With DFT-PBEsol, we obtain for LiZn2GaSe4 (I-42m) a C33 of 72.15 GPa, a C44 of 31.15 GPa, a Poisson's ratio νH in the Hill approximation of 0.311, a polycrystalline P-wave velocity of 4.140 km s⁻¹, a polycrystalline transverse sound velocity of 2.167 km s⁻¹ and a Debye temperature derived from elastic moduli of 254.8 K.
Calculations on SrAuZnSi2 (I-4m2) with DFT-PBEsol yield a C33 of 167.6 GPa, a C44 of 60.11 GPa, a Poisson's ratio νH in the Hill approximation of 0.256, a polycrystalline P-wave velocity of 4.659 km s⁻¹, a polycrystalline transverse sound velocity of 2.667 km s⁻¹ and a Debye temperature derived from elastic moduli of 331.9 K.
With DFT-PBEsol, we obtain for TaNb2C3 (P4/nmm, tetragonal) a C33 of 740.0 GPa, a C44 of 177.5 GPa, a Poisson's ratio νH in the Hill approximation of 0.224, a polycrystalline P-wave velocity of 7.842 km s⁻¹, a polycrystalline transverse sound velocity of 4.676 km s⁻¹ and a Debye temperature derived from elastic moduli of 693.1 K.
Calculations on ScZr2Zn6 (P6/mmm, hexagonal) with DFT-PBEsol yield a C33 of 130.1 GPa, a C44 of 67.79 GPa, a Poisson's ratio νH in the Hill approximation of 0.247, a polycrystalline P-wave velocity of 5.281 km s⁻¹, a polycrystalline transverse sound velocity of 3.062 km s⁻¹ and a Debye temperature derived from elastic moduli of 396.4 K.
Calculations on Pd2NiGe4 (R-3m, rhombohedral) with DFT-PBEsol yield a C33 of 233.9 GPa, a C44 of 46.60 GPa, a Poisson's ratio νH in the Hill approximation of 0.370, a polycrystalline P-wave velocity of 4.657 km s⁻¹, a polycrystalline transverse sound velocity of 2.116 km s⁻¹ and a Debye temperature derived from elastic moduli of 280.7 K.
Calculations on VW8 (I4/mmm, tetragonal) with DFT-PBEsol yield a C33 of 533.1 GPa, a C44 of 137.9 GPa, a Poisson's ratio νH in the Hill approximation of 0.293, a polycrystalline P-wave velocity of 5.275 km s⁻¹, a polycrystalline transverse sound velocity of 2.852 km s⁻¹ and a Debye temperature derived from elastic moduli of 381.0 K.
With DFT-r2SCAN, we obtain for La2Sc2BiSb (I4mm) a C33 of 119.2 GPa, a C44 of 26.95 GPa, a Poisson's ratio νH in the Hill approximation of 0.277, a polycrystalline P-wave velocity of 4.039 km s⁻¹, a polycrystalline transverse sound velocity of 2.241 km s⁻¹ and a Debye temperature derived from elastic moduli of 240.6 K.
With SOGGA, we obtain for In3AlAs2Sb2 (R3m, rhombohedral) a C33 of 95.95 GPa, a C44 of 21.03 GPa, a Poisson's ratio νH in the Hill approximation of 0.310 and a Vickers hardness HV from an empirical formula of 3.407 GPa.
With DFT-PBEsol, we obtain for La5Au (P4/mmm, tetragonal) a C33 of 42.89 GPa, a C44 of 25.87 GPa, a Poisson's ratio νH in the Hill approximation of 0.264, a polycrystalline P-wave velocity of 2.732 km s⁻¹, a polycrystalline transverse sound velocity of 1.547 km s⁻¹ and a Debye temperature derived from elastic moduli of 163.0 K.
Calculations on Mg2Sc3Ag (P4/mmm, tetragonal) with DFT-r2SCAN yield a C33 of 71.89 GPa, a C44 of 52.82 GPa, a Poisson's ratio νH in the Hill approximation of 0.259, a polycrystalline P-wave velocity of 5.382 km s⁻¹, a polycrystalline transverse sound velocity of 3.070 km s⁻¹ and a Debye temperature derived from elastic moduli of 362.3 K.
With DFT-HSE06, we obtain for Y4ZnAl3 (P4/mmm, tetragonal) a C33 of 79.38 GPa, a C44 of 70.36 GPa and a Poisson's ratio νH in the Hill approximation of 0.254.
With DFT-PBEsol, we obtain for Nb2Mo2AlC3 (P6_3/mmc, hexagonal) a C33 of 382.2 GPa, a C44 of 118.8 GPa and a Poisson's ratio νH in the Hill approximation of 0.266.
With DFT-PBEsol, we obtain for SrLaCu2Sb2 (P-3m1, trigonal) a C33 of 82.24 GPa, a C44 of 38.57 GPa, a Poisson's ratio νH in the Hill approximation of 0.248, a polycrystalline P-wave velocity of 4.190 km s⁻¹, a polycrystalline transverse sound velocity of 2.424 km s⁻¹ and a Debye temperature derived from elastic moduli of 275.6 K.
With DFT-PBEsol, we obtain for NbMo (P4/nmm, tetragonal) a C33 of 387.1 GPa, a C44 of 65.00 GPa, a Poisson's ratio νH in the Hill approximation of 0.340, a polycrystalline P-wave velocity of 5.964 km s⁻¹, a polycrystalline transverse sound velocity of 2.940 km s⁻¹ and a Debye temperature derived from elastic moduli of 387.7 K. Experimentally, Nb0.5Mo0.5 (alloy, bcc, Im-3m) has a Debye temperature of 380 K (calorimetric).
Calculations on Tl2O6BrCl (R3m, rhombohedral) with DFT-PBEsol yield a C33 of 16.82 GPa, a C44 of 10.09 GPa, a maximum zone-centre vibrational frequency of the computational cell of 903.0 1/cm, an enthalpy of mixing ΔH_mix from the R3m end members TlO3Cl and TlO3Br of 4.366 meV atom⁻¹, a Poisson's ratio νH in the Hill approximation of 0.277 and a polycrystalline P-wave velocity of 2.324 km s⁻¹.
Calculations on Pt5Cu4 (I4/mmm, tetragonal) with DFT-PBEsol yield a C33 of 272.9 GPa, a C44 of 94.29 GPa, a Poisson's ratio νH in the Hill approximation of 0.369, a polycrystalline P-wave velocity of 4.377 km s⁻¹, a polycrystalline transverse sound velocity of 1.993 km s⁻¹ and a Debye temperature derived from elastic moduli of 280.5 K.
Calculations on HfMo2N3 (P6_322, hexagonal) with DFT-PBEsol yield a C33 of 778.0 GPa, a C44 of 236.7 GPa, a Poisson's ratio νH in the Hill approximation of 0.268, a polycrystalline P-wave velocity of 7.252 km s⁻¹, a polycrystalline transverse sound velocity of 4.081 km s⁻¹ and a Debye temperature derived from elastic moduli of 619.6 K.
With DFT-PBEsol, we obtain for Nb5Mo4 (I4/mmm, tetragonal) a C33 of 401.2 GPa, a C44 of 71.59 GPa, a Poisson's ratio νH in the Hill approximation of 0.326, a polycrystalline P-wave velocity of 5.992 km s⁻¹, a polycrystalline transverse sound velocity of 3.045 km s⁻¹ and a Debye temperature derived from elastic moduli of 399.6 K.
Calculations on MgSc2B6 (P6/mmm) with DFT-r2SCAN yield a C33 of 386.1 GPa, a C44 of 148.4 GPa, a Poisson's ratio νH in the Hill approximation of 0.123, a polycrystalline P-wave velocity of 11.30 km s⁻¹, a polycrystalline transverse sound velocity of 7.408 km s⁻¹ and a Debye temperature derived from elastic moduli of 1126 K.
With DFT-PBEsol, we obtain for Sc4Rh2NiGa (R-3m, rhombohedral) a C33 of 192.4 GPa, a C44 of 44.07 GPa, a Poisson's ratio νH in the Hill approximation of 0.340, a polycrystalline P-wave velocity of 5.356 km s⁻¹, a polycrystalline transverse sound velocity of 2.637 km s⁻¹ and a Debye temperature derived from elastic moduli of 346.1 K.
Calculations on NbNi4P2 (P4_2/mnm, tetragonal) with DFT-PBEsol yield a C33 of 346.7 GPa, a C44 of 116.2 GPa, a Poisson's ratio νH in the Hill approximation of 0.320, a polycrystalline P-wave velocity of 6.755 km s⁻¹, a polycrystalline transverse sound velocity of 3.478 km s⁻¹ and a Debye temperature derived from elastic moduli of 514.4 K.
With DFT-PBEsol, we obtain for VSnO2 (R-3m, rhombohedral) a C33 of 263.0 GPa, a C44 of 23.86 GPa and a max. atomic spin moment ms of 1.529 μ_B.
With DFT-PBEsol, we obtain for BaCoGa6 (P4/mmm, tetragonal) a C33 of 124.6 GPa, a C44 of 37.19 GPa and a Poisson's ratio νH in the Hill approximation of 0.276.
Calculations on wurtzite AlAs (P63mc) with DFT-PBEsol yield a C33 of 147.1 GPa, a C44 of 31.05 GPa, a Poisson's ratio νH in the Hill approximation of 0.276, a polycrystalline P-wave velocity of 5.764 km s⁻¹, a polycrystalline transverse sound velocity of 3.208 km s⁻¹ and a Debye temperature derived from elastic moduli of 374.8 K. As measured, AlAs (F-43m) has a Poisson's ratio of 0.27 and a longitudinal speed of sound of 5.7 km/s (approximate, derived from GaAs/AlAs superlattice line frequencies with elastic model, along growth axis, Raman folded acoustic phonons). As measured, AlAs (sphalerite, F-43m) has a Debye temperature of 417 K.